{"formula": "K2CuNiF6", "sg": "I4/mmm", "case": "Pb substituting for Cu, 1 in 4", "xc": "DFT (r2SCAN)", "remark": "doubtful", "calculated maximum bandgap in the neighbourhood of the Fermi energy [eV]": 1.384, "calculated energy gap between occupied and unoccupied states [eV]": 0.395}
{"formula": "CsRbCd2P2", "sg": "P-3m1", "case": "neutral cesium-on-rubidium antisite defect (CsRb), 24-atom cell", "xc": "evGW0@r2SCAN", "calculated maximum bandgap in the neighbourhood of the Fermi energy [eV]": 0.830, "calculated energy gap between occupied and unoccupied states [eV]": 0.830}
{"formula": "MgTl2ZnF6", "sg": "Fm-3m", "case": "substitutional gold impurity at the zinc site (AuZn), 1 in 4", "xc": "DFT (LDA)", "calculated maximum bandgap in the neighbourhood of the Fermi energy [eV]": 2.622, "calculated energy gap between occupied and unoccupied states [eV]": 0.000}
{"formula": "Ca2GeS4", "sg": "P2_1", "case": "substitutional nitrogen impurity at the sulfur site (NS) (site 3 of 4), 1 in 16", "xc": "evGW@r2SCAN", "calculated maximum bandgap in the neighbourhood of the Fermi energy [eV]": 3.173, "calculated energy gap between occupied and unoccupied states [eV]": 3.173}